Simulation summary

Within optB88-vdW//rev-vdW-DF2, the reaction Hf(HN(CH3)2)CpN* → HfCpN* + HN(CH3)2* on Hf/N-terminated HfN(100) (remark: this method puts whole depositions too far uphill) is found to have a reaction energy at infinite separation of the adsorbed species of -0.37 eV.